Simulation summary

Ba3Lu2O5Cl2 (I4/mmm)
functional: HSE06 hybrid DFT
net spin moment: 0.00 Bohr magnetons per atom